DFT results

Crystal & Case & Theory & Result \\
\hline
α-cristobalite SiO$_{2}$(101) slab bearing 4.9 single silanols (≡Si-OH) per square nanometer of surface & band of the Si-O stretch of OH bonded to Si (mixed with the bend of OH bonded to Si; motion of the slab's own bonds; 4 modes per cell) at the reacting site before the step O-H* + Ru(EtCp)(dmpd) → O-Ru(EtCp)* + Hdmpd (dmpd = 2,4-dimethylpentadienyl), computational cell 1.6 nm² in area & r2SCAN+rVV10 & bond length averaged over the stretching bonds 1.630 angstrom; bond-projected interatomic force constant in Cartesian coordinates 26.4 eV/Å²; band composition (share of the assigned motion) 50 % \\
Si(100)-(2×1), with one NH2 and one H on each dimer, and every NH2 on the same side of the row & band of the Si-H stretch of SiH bonded to three Si (one mode per cell) at the reacting site before the step N-H* + SiMe3(NMe2) → N-SiMe3* + HNMe2, 1.2 nm² cell & PBEsol & bond length averaged over the stretching bonds 1.512 angstrom \\